Simulation summary

We ran G0W0@ωB97X-D3(BJ)//ωB97X-D3(BJ) on gaseous Ti(OtBu)3 (name: tris(tert-butoxo)titanium) (remark: not checked against measurements) and found that its negative of the energy of occupied level 13 relative to vacuum, counted from the highest, degenerate levels grouped is 18.1 eV, its negative of the energy of occupied level 14 relative to vacuum, counted from the highest, degenerate levels grouped is 18.4 eV, its negative of the energy of occupied level 15 relative to vacuum, counted from the highest, degenerate levels grouped is 22.3 eV, its negative of the energy of occupied level 16 relative to vacuum, counted from the highest, degenerate levels grouped is 24.5 eV and its negative of the energy of occupied level 17 relative to vacuum, counted from the highest, degenerate levels grouped is 29.7 eV.
When gaseous Ni(MeCp)H (name: hydrido(methylcyclopentadienyl)nickel) is calculated with G0W0@ωB97X-D3(BJ)//ωB97X-D3(BJ) (remark: not checked against measurements), the negative of the energy of occupied level 13 relative to vacuum, counted from the highest, degenerate levels grouped is 12.7 eV, the negative of the energy of occupied level 14 relative to vacuum, counted from the highest, degenerate levels grouped is 12.7 eV, the negative of the energy of occupied level 15 relative to vacuum, counted from the highest, degenerate levels grouped is 13.1 eV, the negative of the energy of occupied level 16 relative to vacuum, counted from the highest, degenerate levels grouped is 13.1 eV, the negative of the energy of occupied level 17 relative to vacuum, counted from the highest, degenerate levels grouped is 13.7 eV and the negative of the energy of occupied level 18 relative to vacuum, counted from the highest, degenerate levels grouped is 13.7 eV.
We ran G0W0@ωB97X-D3(BJ)//ωB97X-D3(BJ) on gaseous NbF5(NHMe2) (name: (dimethylamine)pentafluoroniobium) (remark: not checked against measurements) and found that its negative of the energy of occupied level 13 relative to vacuum, counted from the highest, degenerate levels grouped is 16.8 eV, its negative of the energy of occupied level 14 relative to vacuum, counted from the highest, degenerate levels grouped is 17.3 eV, its negative of the energy of occupied level 15 relative to vacuum, counted from the highest, degenerate levels grouped is 17.5 eV, its negative of the energy of occupied level 16 relative to vacuum, counted from the highest, degenerate levels grouped is 18.3 eV, its negative of the energy of occupied level 17 relative to vacuum, counted from the highest, degenerate levels grouped is 22.4 eV and its negative of the energy of occupied level 18 relative to vacuum, counted from the highest, degenerate levels grouped is 24.2 eV.